First-principles data

According to GGA-PBEsol, Mn$_{5}$MoC$_{3}$ (space group Cm, #8) has a magnetic moment of 0.8 μB per atom.